Computed values

We ran HSE06 on oxygen-vacancy-assisted migration of oxygen-site chlorine in α-quartz GeO2 (P3_121, #152) (path: the lowest for long-range travel along one line, charge +3) (remark: the pair may not be bound; a rival form or path lies close; depends on the cell's size; not checked against measurements) and found that its lowest principal value of the migration dipole tensor, P_saddle − ⟨P_ground⟩ with the ground state averaged over its orientations (positive when it dilates the lattice) is -23.4 eV, its middle eigenvalue of ΔP = P_saddle − ⟨P_ground state⟩, with ⟨ ⟩ the average over orientations (positive for lattice expansion) is 0.6 eV and its maximum eigenvalue of the elastic dipole difference P_saddle − ⟨P_gs⟩, with ⟨ ⟩ the average over orientations (positive = expansive) is 5.8 eV.

When the gas-phase oxidative addition Ir(acac)(cod) + CH4 → IrH(acac)(CH3)(cod) (acac: acetylacetonate, cod: 1,5-cyclooctadiene) is calculated with ωB97X-D3(BJ), the Hirshfeld partial charge on the Ir atom of the first reactant is 0.20 e, the bond distance d(C–H) (reactant 2, reacting bond) is 1.10 Å, the C–H Mayer bond order in the second reactant (reacting bond) is 1.00 and the charge on the carbon centre in the second reactant by Hirshfeld partitioning is -0.17 e.

We ran LAK on r2SCAN geometries on an O atom (bonded to 3 In and 1 Zn; 3.69 Å from the defect) at interstitial H (charge -1; as H on metal; nearest metals In at 1.8 Å, In at 1.9 Å, In at 3.0 Å, In at 3.5 Å and Zn at 3.6 Å) in amorphous In-Zn oxide (In:Zn = 5:1) (remark: such values missed their lab check; a learned potential made the glass; usually not the lowest form at this charge) and found that its ¹⁷O quadrupolar coupling constant C_Q is -1.94 MHz.

We ran PBE0-D3(BJ)//ωB97X-D3(BJ) on the entrance complex for the CoCl + SiCl4 abstraction channel of the gas-phase CoCl2 + SiCl3 reaction (triplet) (remark: not checked against measurements) and found that its ΔH(298 K) relative to separated reactants is -112.5 kJ/mol.

We ran r2SCAN+rVV10 + harmonic transition-state theory on rescaled r2SCAN geometries and vibrations on bromine interstitial migration in TiAl3 (I4/mmm, #139) (at rest Br takes a site of Al and pushes that atom out, in the slowest direction, along [001]) (remark: not checked against measurements; one saddle of the network is mostly a move of host atoms, with an assumed prefactor; most of the impurity would be trapped at vacancies, so a measured diffusivity would be lower) and found that its common logarithm of the diffusion constant in m² s⁻¹ at 100 °C is -25.6, its common logarithm of the diffusion constant in m² s⁻¹ at 400 °C is -17.6, its common logarithm of the diffusion constant in m² s⁻¹ at 800 °C is -14.0, its diffusion E_a (local Arrhenius slope, 400 °C) is 1.31 eV and its log10 of the diffusion pre-exponential factor D_0 (m²/s) at 400 °C is -7.8.

We ran PBE0-D3(BJ) on r2SCAN+rVV10 geometries on the reaction Ge-Se + HCl → Ge-Cl + H-Se of one molecule with one Ge-Se bond in vitreous GeSe2 (at one 2.38 Å bond picked as typical, with the attacked Ge bonded to 4 Se, and the leaving Se to 2 Ge at an angle of 80° to the bond) (remark: the same calculation in r2SCAN+rVV10 missed its lab check on reaction energies; a learned potential made the glass) and found that its product-state energy with the free molecule plus empty glass as the zero of energy (negative = more stable) is 0.19 eV.

When Mg and Zr co-doped wurtzite Al0.75Sc0.25N (2.08% and 2.08% of cation sites, respectively) (stress-free, one quasi-random Al34Sc12ZrMgN48 cell, uniform polarization reversal through the layered hexagonal structure) is calculated with r2SCAN+rVV10 (remark: not checked against measurements), the polarisation switching barrier is 108.6 meV per formula unit, the energy difference between the reversed and initial states at fixed dopant positions is 7.0 meV per formula unit and the P_s along c (ΔP/2) is 114.7 μC cm⁻².

When interstitial hydrogen near the interface between HfO2 and Si(001) (0.7 Å into the amorphous HfO2 from interface 1, the upper (001) face of Si against HfO2, bonded to 1 O at charge +1, bonded to 1 Hf + 1 Si at charge -1, Fermi level at the VBM of Si, against H2 molecules) is calculated with HSE06 (remark: one site in one model; its rebonding leaves an atom further out short of a bond; not checked against measurements), the defect formation energy in charge state 0 is 1.68 eV.